Simulation summary

SevenNet-l3i5+D3(BJ) (machine-learned potential) gives Zn2HgTe3 (P1, No. 1) (uniaxially strained by +1.2% along [001]) a volume per atom of 27.2 Å3/atom.
DFT (r2SCAN) predicts that Pd4CuAgSn2 (P4/nmm, No. 129) (remark: doubtful: two programs disagree under PBEsol) has a 589 nm reflectivity of 58.44 % and an optical constant n at 589 nm of 1.191.
PBEsol+DMFT predicts that Ru4Ga (I4/m) has a largest lasting magnetic moment of any d shell in the paramagnetic regime of 0.187 μ_B, an instantaneous d-shell moment (maximum over sites) of 1.578 μ_B and a quasi-particle mass in units of the bare band mass of 1.255.
DFT (LDA) predicts that V3Pd7 (C2/m, No. 12) (spin polarisation off) has a N(E) within ~0.4 eV of E_F of 1.179 states/eV per atom.
DFT-PBEsol predicts that Ca2MnS3 (P-3m1) (remark: not the ground state) has a single-crystal elastic constant C33 of 116.0 GPa, a single-crystal elastic constant C44 of 44.13 GPa, a maximum local spin moment of 4.288 μ_B, an isotropic Poisson ratio (VRH) of 0.264, a longitudinal sound speed in the polycrystalline material of 6.225 km/s and a polycrystalline shear wave velocity of 3.527 km/s.
LAK predicts that Sc2VPO8 (I-4m2, No. 119) has a reciprocal of the direction-averaged inverse hole effective mass of 5.014 mₑ.
HLE17 gives InSbSe2 (R3m, No. 160) an electron effective mass m* of 0.30 mₑ.
DFT-PBEsol gives La2InTe (Pmmm, No. 47) an E_form of -0.96 eV per atom.
DFT-PBEsol gives manganese diboride (P6/mmm, No. 191) (uniaxially strained by -1.2% along [0001]) a uniaxial stress (tension positive) of -3.720 GPa.
MS2 predicts that Sc3CrN (Pm-3m, No. 221) (remark: not the ground state) has a net spin moment of 1.09 Bohr magnetons per atom.
DFT (LDA) gives monoclinic benzene (C6H6) (under an applied pressure of 1 GPa) (remark: doubtful) a reciprocal of the direction-averaged inverse hole effective mass of 1.959 mₑ.
r2SCAN+rVV10 gives Sn2WMoS8 (P3m1) a volume per atom of 20.2 Å3/atom.